DFT results

In6P2As3Sb in P1, neutral Sb-on-As antisite (site 1 of 3), 24-atom cell, from the pure elements by r2SCAN → ΔE<sub>f</sub> 0.5 eV